Q: What does AM05 give for Pb₄MgS₃Se₂ [I4mm, #107] (+3% shear strain between [100] and [001]) (remark: doubtful: the cells may differ in a second way, such as a distortion that only some of them made, so their differences needn't come from the stated change)?
A: The calculated smallest direct gap is 0.765 eV.

Task: estimate the DFT (LDA) result for WTiIr₂O₈ [Cmm2, #35] (+0.5% biaxial strain in the (100) plane).
Answer: calculated smallest direct gap 0.673 eV

Task: estimate the r2SCAN+D3(BJ) result for AuCl3 [P21/c] (+0.75% biaxial strain in the (001) plane).
Answer: calculated smallest direct gap 1.491 eV

Task: estimate the DD-r2SCANH result for C₁₈H₁₂N₄ [P1̄, #2].
Answer: calculated smallest direct gap 3.246 eV

Task: estimate the HSEsol result for AlB₃P₃As [Cm, #8].
Answer: calculated smallest direct gap 1.554 eV

Task: estimate the HSEsol result for Zn₃CdSn₂O₆ [P4mm, #99].
Answer: calculated smallest direct gap 2.059 eV

Q: What does hybrid DFT (HSE06) give for BaCaZrTiO6 [P4mm]?
A: The calculated smallest direct gap is 3.591 eV.

Q: What does mBEEF give for MgSn₂O₃ [C2/m, #12]?
A: The calculated smallest direct gap is 2.457 eV.

Task: estimate the vdW-DF3-opt1 result for SrCd₂Br₆ [C2/m, #12].
Answer: calculated smallest direct gap 2.572 eV

Task: estimate the hybrid DFT (HSE06) result for BaScO₆I [P312, #149] (on the lattice of BaGdO6I).
Answer: calculated smallest direct gap 3.651 eV

Q: What does hybrid DFT (HSE06) give for C₇H₁₀Se₅ [P1, #1]?
A: The calculated smallest direct gap is 2.468 eV and the hole mass (harmonic mean over directions) is 1.892 m_e.

Task: estimate the r2SCAN+D3(BJ) result for C₁₆H₄Cl₄N₄ [P1̄, #2].
Answer: calculated smallest direct gap 1.742 eV

Task: estimate the hybrid DFT (HSE06) result for Cu₂CdGeSe₂Te₂ [Fmm2, #42].
Answer: calculated smallest direct gap 0.593 eV

Q: What does DD-r2SCANH give for HgZnO₂ [R3̄m, #166] (-2.4% biaxial strain in the (10-10) plane, other dimensions held)?
A: The calculated smallest direct gap is 3.044 eV.

Task: estimate the MN12-SX result for CsRbO₈BrCl [R3m, #160].
Answer: calculated smallest direct gap 6.178 eV and median energy of the optical transitions 14.62 eV

Q: What does hybrid DFT (HSE06) give for Ga₅Al₃Sb₈ [R3m, #160]?
A: The calculated smallest direct gap is 1.019 eV.